Calculated properties

Q: What does PBEsol give for rhombohedral In2GaAlS6 (R3, No. 146)?
A: The crystallographic density Dx is 4.383 g/cm3, the avg. NN distance rNN is 2.431 Å, the lattice parameter a is 6.306 Å, the c-axis lattice parameter is 17.12 Å and the mean S-site bond distance (CN = 4) is 2.533 Å.

Q: What does PBE give for rhombohedral GeNbO4 (R-3m, No. 166)?
A: The crystallographic density Dx is 6.170 g/cm3, the avg. NN distance rNN is 2.099 Å, the lattice parameter a is 3.575 Å, the c-axis lattice parameter is 16.74 Å and the mean Ge-site bond distance (CN = 8) is 2.190 Å.